Calculated properties

* In2WO5 (#14): r²SCAN net magnetic moment 0.00 μB per atom
* Mg3SbP (#160): r2SCAN+rVV10 net magnetic moment 0.00 μB per atom
* HfTiMnNiSi2 (#11): optB88-vdW net magnetic moment 0.00 μB per atom
* VWCu2 (P-3): r²SCAN (remark: the magnetic order is undecided) net magnetic moment 0.02 μB per atom
* W2Te3 (#11): r2SCAN+rVV10 net magnetic moment 0.00 μB per atom
* YZrO2N (#164): r²SCAN net magnetic moment 0.00 μB per atom
* Cs2NaH (#166): r2SCAN+rVV10 net magnetic moment 0.11 μB per atom
* hexagonal antiperovskite Ba3SbN (P63/mmc): r²SCAN net magnetic moment 0.00 μB per atom
* orthorhombic GdMnO3: r2SCAN+U net magnetic moment 0.60 μB per atom
* AuAl (I41/amd): r²SCAN net magnetic moment 0.00 μB per atom
* Ag3RhHfO5 (#162): r²SCAN net magnetic moment 0.00 μB per atom
* Pt4Ge (#115): r²SCAN net magnetic moment 0.00 μB per atom
* Ag2Zn3O4 (P1): r²SCAN net magnetic moment 0.00 μB per atom
* NiAlSb (P21/m): r2SCAN+rVV10 net magnetic moment 0.00 μB per atom
* ZnAl2Se4 (#12): r²SCAN net magnetic moment 0.00 μB per atom
* La2IrO4 (#12): r²SCAN (remark: the magnetic order is undecided) net magnetic moment 0.00 μB per atom
* NaBaTi4VTcO14 (#146): r2SCAN+U net magnetic moment 0.00 μB per atom
* Pb2TiO6 (#15): r2SCAN+rVV10 net magnetic moment 0.00 μB per atom
* MnBe3AlB (#160): r²SCAN net magnetic moment 0.00 μB per atom
* LiBiO2(OH)2 (#14): r2SCAN+rVV10 net magnetic moment 0.00 μB per atom
* Mn2GaAl (#123): r²SCAN net magnetic moment 0.00 μB per atom
* K2LiSb3O9 (#34): r²SCAN net magnetic moment 0.00 μB per atom
* W4Al (#87): r²SCAN net magnetic moment 0.00 μB per atom
* LaCu3Ta2Tc2O12 (#201): r2SCAN+U net magnetic moment 0.00 μB per atom
* Al(NO3)2F (P-1): r2SCAN+rVV10 net magnetic moment 0.00 μB per atom
* CuSbSe (#31): r²SCAN net magnetic moment 0.00 μB per atom
* K4MnFe3O8 (#81): HSE net magnetic moment 0.06 μB per atom
* TaNb7Mn16Sn8 (#225): r²SCAN net magnetic moment 1.37 μB per atom
* Sr2C (#123): r²SCAN net magnetic moment 0.17 μB per atom
* YZn2MoO6 (#12): r²SCAN net magnetic moment 0.00 μB per atom
* Ca2C (P42/mnm): r²SCAN net magnetic moment 0.00 μB per atom
* CoGaSn2Sb3 (#1): r2SCAN+rVV10 (remark: the magnetic order is undecided) net magnetic moment 0.02 μB per atom